First-principles data

When tetragonal SmNi4P2 in P42/mnm is calculated with DFT (r2SCAN) (remark: 4f moments left out), the net spin moment is 0.00 Bohr magnetons per atom.
When the (101) surface of BiSc2O2 in I4/mmm is calculated with DFT (r2SCAN), the work function Φ is 4.05 eV.
When HfH2S in R3m is calculated with derived from AMSET without the carriers' screening of phonons (r2SCAN's bands fitted to HSE06's, with spin-orbit coupling), and from the phonons' Boltzmann equation (r2SCAN+rVV10), the peak n-type ZT at 600 K with the lattice thermal conductivity scaled from 300 K is 0.128.
When cubic Ba2HfSnO6 in Fm-3m (temperature: 300, mass of: Sn, mass: 47.9) is calculated with Boltzmann equation in the hybrid HSE06, with Sn's mass set to 47.9, the relative coherence contribution to the lattice thermal conductivity at 300 K (BTE, HSE06, mass of one element modified) is 6.26 %, the four-phonon scattering fraction for heat-carrying phonons at 300 K (BTE, HSE06, one element's mass changed) is 11.6 %, the phonon mean free path at 50% cumulative lattice thermal conductivity at 300 K (BTE, HSE06, one element's mass changed) is 9.4 nm, the κ_lat(300 K) along the a axis from the BTE with HSE06 force constants and mass substitution on one element is 8.25 W/(m·K), the BTE-calculated LTC along the b axis at 300 K using the HSE06 hybrid functional with one element assigned a different mass is 8.25 W/(m·K) and the c-axis lattice thermal conductivity κl at T = 300 K from Boltzmann transport with the HSE06 hybrid functional and a modified mass for one element is 8.25 W/(m·K).